Simulation summary

[PBE] hexagonal N3NbTaV [P-6] (remark: doubtful): density of states within about 0.4 eV of the Fermi level = 0.216 states/eV per atom
[rev-vdW-DF2] orthorhombic Ge4Hf2Si2Ta [C222]: density of states within about 0.4 eV of the Fermi level = 0.297 states/eV per atom, energy of mixing from Ta3Ge4Si2 and Hf3Ge4Si2 in the C222 structure = -10.02 meV/atom
[r2SCAN] monoclinic IrNi3Si4 [Pm], neutral Si antisite on the Ni site (site 1 of 3), 32-atom cell: density of states within about 0.4 eV of the Fermi level = 0.284 states/eV per atom
[PBE] Ba5Si3 [P4/ncc], neutral N interstitial, 32-atom cell (remark: doubtful: the average over energy may be far from the value at the Fermi level itself, and can even change the other way): density of states within about 0.4 eV of the Fermi level = 0.545 states/eV per atom
[PBE+D3(BJ)] 1T-titanium(IV) selenide [P-3m1]: density of states within about 0.4 eV of the Fermi level = 0.320 states/eV per atom
[PBE] A15 SnV3 [Pm-3n] (remark: doubtful): density of states within about 0.4 eV of the Fermi level = 1.226 states/eV per atom
[AM05] trigonal MoN2Nb [P3m1]: density of states within about 0.4 eV of the Fermi level = 0.333 states/eV per atom
[PBE] trigonal ordered Ga2.5Al0.5N2P [P3m1], neutral Ga vacancy (site 2 of 5), 36-atom cell: density of states within about 0.4 eV of the Fermi level = 0.207 states/eV per atom
[revTPSS] MnP-type platinum monosilicide: density of states within about 0.4 eV of the Fermi level = 0.235 states/eV per atom
[PBEsol] half-Heusler MnPtSn [F-43m], Co atom occupying a Mn lattice site, 1 in 8: density of states within about 0.4 eV of the Fermi level = 0.506 states/eV per atom, spin polarisation near the Fermi level = -5.45 %, net spin moment of the cell = 27.42 μB, largest spin moment on one atom = 3.629 μB
[r2SCAN] cubic Co2SnV [Fm-3m], Al atom occupying a Sn lattice site, 1 in 8 (remark: doubtful): density of states within about 0.4 eV of the Fermi level = 0.456 states/eV per atom, spin polarisation near the Fermi level = 92.92 %
[PBEsol] fcc iridium, neutral native Ir interstitial, 27-atom cell (remark: doubtful: the k-mesh, or the interpolation on it, may be too coarse): density of states within about 0.4 eV of the Fermi level = 0.910 states/eV per atom
[PBEsol] orthorhombic ordered Hf0.5Ti0.5Si2 [F222]: density of states within about 0.4 eV of the Fermi level = 0.339 states/eV per atom
[RPBE] SnGe [P3m1]: density of states within about 0.4 eV of the Fermi level = 0.120 states/eV per atom
[PBEsol] hexagonal MoS4Ta [P-6m2], In atom occupying a Mo lattice site, 1 in 4: density of states within about 0.4 eV of the Fermi level = 0.590 states/eV per atom
[PBE+D3(BJ)] trigonal MoS2Te2Ti [P3m1]: density of states within about 0.4 eV of the Fermi level = 0.442 states/eV per atom
[LDA] hexagonal C2NbSi [P63mc], neutral Nb vacancy, 32-atom cell: density of states within about 0.4 eV of the Fermi level = 0.328 states/eV per atom
[r2SCAN] triclinic Ga4Ru3 [P-1], neutral Ru vacancy (10-fold site), 35-atom cell: density of states within about 0.4 eV of the Fermi level = 0.642 states/eV per atom
[optB88-vdW] rhombohedral ordered Sn0.125Si0.375Ge0.5 [R3m], Ga atom occupying a Si lattice site (site 1 of 3), 1 in 12: density of states within about 0.4 eV of the Fermi level = 0.092 states/eV per atom
[RPBE] trigonal Al2C4Mo3Ti3 [P3m1], neutral Ti vacancy (site 2 of 3), 48-atom cell: density of states within about 0.4 eV of the Fermi level = 0.407 states/eV per atom
[r2SCAN] tetragonal ordered Hf0.75Zr0.25N [P4/mmm], neutral Zr vacancy, 32-atom cell: density of states within about 0.4 eV of the Fermi level = 0.248 states/eV per atom
[AM05] rhombohedral ordered Hf0.2Ti0.8N [R-3m]: density of states within about 0.4 eV of the Fermi level = 0.407 states/eV per atom
[PBE] hexagonal MoS4V [P-6m2]: density of states within about 0.4 eV of the Fermi level = 0.316 states/eV per atom, spin polarisation near the Fermi level = -16.59 %, largest spin moment on one atom = 0.574 μB
[rSCAN] δ′-Ti2N [I41/amd], neutral O interstitial, 30-atom cell: density of states within about 0.4 eV of the Fermi level = 0.454 states/eV per atom